{"formula": "acid ionization of [Ru(C2H3N3)2(H2O)4]³⁺ in water to H⁺ and the conjugate base [Ru(C2H3N3)2(OH)(H2O)3]²⁺", "case": "ligand, in any protonation state: 1,2,4-triazole", "xc": "PBE0-D3(BJ)/SMD//B3LYP-D4 with 12 explicit outer waters", "remark": "the same calculation in ωB97M-V/SMD missed its lab check; the method's mean absolute error on like measurements is 2.2 log units", "negative base-10 logarithm of the acid dissociation constant at 25 °C": -0.5}
{"formula": "reaction [Ce(C2H6O7P2)(OH)(H2O)5]⁺ ⇌ [Ce(C2H5O7P2)(OH)(H2O)4] + H2O + H⁺ in aqueous solution", "case": "ligand, in any protonation state: 1-hydroxyethane-1,1-diphosphonate", "xc": "ωB97M-V/C-PCM//B3LYP-D4 with no outer waters and a literature proton hydration energy", "remark": "the same calculation in ωB97M-V/SMD missed its lab check", "negative base-10 logarithm of the acid dissociation constant at 25 °C": -2.3}
{"formula": "the aqueous equilibrium [Ta(C6H4O2)2(OH)(H2O)2] ⇌ [Ta(C6H4O2)2(OH)2]⁻ + H2O + H⁺", "case": "ligand, in any protonation state: catecholate", "xc": "ωB97M-V/SMD//B3LYP-D4 with no outer waters and a literature proton hydration energy", "remark": "this method missed its lab check; the method's mean absolute error on like measurements is 4.1 log units", "negative base-10 logarithm of the acid dissociation constant at 25 °C": -4.7, "standard Gibbs free energy change for the reaction at 25 °C [kJ/mol]": -27.0}
{"formula": "the aqueous equilibrium [Au(HSO4)(H2O)] ⇌ [Au(SO4)(H2O)]⁻ + H⁺", "case": "ligand, in any protonation state: sulfate", "xc": "ωB97M-V/SMD//B3LYP-D4 with no outer waters and a literature proton hydration energy", "remark": "this method missed its lab check; the method's mean absolute error on like measurements is 4.1 log units", "negative base-10 logarithm of the acid dissociation constant at 25 °C": -3.3, "standard Gibbs free energy change for the reaction at 25 °C [kJ/mol]": -18.6}
{"formula": "protolytic equilibrium [Sn(SO4)(H2O)3] ⇌ [Sn(SO4)(OH)(H2O)2]⁻ + H⁺ in aqueous medium", "case": "ligand, in any protonation state: sulfate", "xc": "r2SCAN-D4/SMD//B3LYP-D4 with no outer waters and a literature proton hydration energy", "remark": "the same calculation in ωB97M-V/SMD missed its lab check; the method's mean absolute error on like measurements is 4.0 log units", "negative base-10 logarithm of the acid dissociation constant at 25 °C": 4.4}
{"formula": "the aqueous equilibrium [Cr(NH2OH)(H2O)5]³⁺ ⇌ [Cr(NH2OH)(OH)(H2O)4]²⁺ + H⁺", "case": "ligand, in any protonation state: hydroxylamine", "xc": "ωB97M-V/SMD//B3LYP-D4 with no outer waters and a literature proton hydration energy", "remark": "this method missed its lab check; the method's mean absolute error on like measurements is 4.1 log units", "negative base-10 logarithm of the acid dissociation constant at 25 °C": -4.8, "standard Gibbs free energy change for the reaction at 25 °C [kJ/mol]": -27.6}
{"formula": "the aqueous equilibrium [Hg(CH3N5)(OH)(H2O)2]⁺ ⇌ [Hg(CH2N5)(OH)(H2O)2] + H⁺", "case": "ligand, in any protonation state: 5-aminotetrazolate", "xc": "PBE0-D3(BJ)/SMD//B3LYP-D4 with 12 explicit outer waters", "remark": "the same calculation in ωB97M-V/SMD missed its lab check; the method's mean absolute error on like measurements is 2.2 log units", "negative base-10 logarithm of the acid dissociation constant at 25 °C": 2.6}
{"formula": "protolytic equilibrium [Co(C6H5O7)(H2O)3] ⇌ [Co(C6H4O7)(H2O)3]⁻ + H⁺ in aqueous medium", "case": "ligand, in any protonation state: citrate", "xc": "ωB97M-V/SMD//B3LYP-D4 with 12 explicit outer waters", "remark": "this method missed its lab check; the method's mean absolute error on like measurements is 1.6 log units", "negative base-10 logarithm of the acid dissociation constant at 25 °C": 5.4, "standard Gibbs free energy change for the reaction at 25 °C [kJ/mol]": 30.6}
{"formula": "protolytic equilibrium [Ge(C6H4O2)2(H2O)2] ⇌ [Ge(C6H4O2)2(OH)(H2O)]⁻ + H⁺ in aqueous medium", "case": "ligand, in any protonation state: catecholate", "xc": "LC-ωPBE-D3(BJ)/SMD//B3LYP-D4 with no outer waters and a literature proton hydration energy", "remark": "the same calculation in ωB97M-V/SMD missed its lab check; the method's mean absolute error on like measurements is 4.1 log units", "negative base-10 logarithm of the acid dissociation constant at 25 °C": -0.1}
{"formula": "dissociation step [Au(C6H5N3)(H2O)]⁺ = [Au(C6H4N3)(H2O)] + H⁺ (aqueous)", "case": "ligand, in any protonation state: benzotriazole", "xc": "DLPNO-CCSD(T)/CBS//B3LYP-D4 plus ωB97M-V/SMD solvation with no outer waters and a literature proton hydration energy", "remark": "the same calculation in ωB97M-V/SMD missed its lab check; the method's mean absolute error on like measurements is 4.4 log units", "negative base-10 logarithm of the acid dissociation constant at 25 °C": 2.5}
{"formula": "the aqueous equilibrium [Ru(C2O4)(H2O)4] ⇌ [Ru(C2O4)(OH)(H2O)3]⁻ + H⁺", "case": "ligand, in any protonation state: oxalate", "xc": "r2SCAN-D4/SMD//B3LYP-D4 with no outer waters and a literature proton hydration energy", "remark": "the same calculation in ωB97M-V/SMD missed its lab check; the method's mean absolute error on like measurements is 4.0 log units", "negative base-10 logarithm of the acid dissociation constant at 25 °C": 11.6}
{"formula": "the aqueous equilibrium [Pb(C5H7O2)(H2O)3]⁺ ⇌ [Pb(C5H7O2)(OH)] + 2 H2O + H⁺", "case": "ligand, in any protonation state: acetylacetonate", "xc": "PBE0-D3(BJ)/SMD//B3LYP-D4 with no outer waters and a literature proton hydration energy", "remark": "the same calculation in ωB97M-V/SMD missed its lab check; the method's mean absolute error on like measurements is 4.1 log units", "negative base-10 logarithm of the acid dissociation constant at 25 °C": 8.2}